Computed values

HISS gives the (100) face of Rh3GeBi2 (Cmc21) (11.6-Å-thick slab) an average DOS within approximately ±0.2 eV of the Fermi level of 0.476 states/eV per atom. GGA-PBEsol gives VCu3Ru5 (Imm2) a calculated band gap of 0.00 eV. r²SCAN gives Y4SbBi3 (P2/c) an average DOS within approximately ±0.4 eV of the Fermi level of 0.120 states/eV per atom. r²SCAN gives the (11-20) surface of NiCu2Al (R3m) (3.9 Å film) a surface energy of 1.80 J/m². DSH predicts that a neutral oxygen vacancy (V_O) (site 1 of 2) in CuAsO4 (C2/c) (36-atom supercell) has a calculated widest gap in the density of states around E_F of 3.099 eV and a calculated E_gap (HOMO-LUMO) of 3.099 eV. DFT-LDA gives the (100) surface of NiSi2P3 (Imm2) (3.5 Å film) (remark: doubtful: it includes the strain energy of another functional's geometry) a surface energy of 0.97 J/m². HSEsol predicts that Y8As4P3S (R-3m) has an average DOS within approximately ±0.4 eV of the Fermi level of 0.147 states/eV per atom. r2SCAN+D3(BJ)+SOC gives As substituting for Se (site 6 of 6) in HfTiSSe3 (P3m1) (1 in 18) an average DOS within approximately ±0.4 eV of the Fermi level of 0.295 states/eV per atom. HISS predicts that the (010) face of Hf2N2O (P21/m) (5.1-Å-thick slab) has a calculated band gap of 2.91 eV. HSE gives the (11-20) face of MgCd2Hg2Te5 (R3m) (9.2-Å-thick slab) an electron affinity χ of 3.82 eV. GGA-PBEsol predicts that CoPt3 (Pmmm) has a formation energy per atom of -0.03 eV atom⁻¹. mBEEF gives a neutral In vacancy in In2Ga3AlAs6 (P2) (24-atom cell, from the pure elements) (remark: doubtful: it includes the strain energy of another functional's geometry) a formation energy E_f of 3.67 eV.